MoTeS (Pnnm, no. 58); r2SCAN+rVV10; total magnetic moment per atom: 0.00 μB per atom